SrCuGe [P4/nmm], neutral Sr-on-Cu antisite, 24-atom cell, from the pure elements by PBEsol → E_form 1.94 eV
Rb2NaRhBr6 [P-3m1, #164], neutral Br monovacancy (VBr), supercell size: 30 atoms, reference: pure elements by r²SCAN+rVV10 → E_form 2.29 eV
ScRh3B4 [P6_3/m, #176], neutral Sc monovacancy (VSc), supercell size: 32 atoms, reference: pure elements by r²SCAN+SOC (remark: doubtful: it includes the strain energy of another functional's geometry) → E_form 4.55 eV
Ta3TiVC5 [R3m, #160], neutral C monovacancy (v(C)) (site 4 of 5), supercell size: 40 atoms, reference: pure elements by r2SCAN → E_form 1.19 eV
Au6AgSn [P-6m2], neutral H interstitial, 24-atom cell, from the pure elements by vdW-DF2 (remark: doubtful: it includes the strain energy of another functional's geometry) → E_form 1.51 eV
W3CoB3 [Cmcm, #63], neutral interstitial B (B(i)), supercell size: 42 atoms, reference: pure elements by HSE06 (remark: doubtful: it includes the strain energy of another functional's geometry) → E_form 3.75 eV
Hf2TiNi4Si4 [Immm, #71], neutral Si-on-Ni antisite defect (SiNi), supercell size: 33 atoms, reference: pure elements by r2SCAN → E_form 1.83 eV
Pt5S4Se6 [P-3m1, #164], neutral S monovacancy (VS) (site 2 of 2), supercell size: 45 atoms, reference: pure elements by PET-MAD-S 1.6+D3(BJ) (machine-learned potential) → E_form 2.33 eV
GeSi5 [R3], neutral H interstitial, 48-atom cell, Si-rich by HSE06 (remark: doubtful: it includes the strain energy of another functional's geometry) → E_form 1.86 eV
HgC4N2H4Br2 [C2/m], neutral H vacancy, 26-atom cell, from the pure elements by r²SCAN+D3(BJ) → E_form 2.61 eV
CdI2, neutral Cd monovacancy (VCd) in a sheet, 36-atom cell, I-rich growth conditions by r²SCAN+rVV10 → E_form 1.25 eV
K2Sn2S5 [C2/c, #15], neutral S monovacancy (VS) (site 2 of 3), supercell size: 36 atoms, reference: pure elements by r2SCAN → E_form 1.34 eV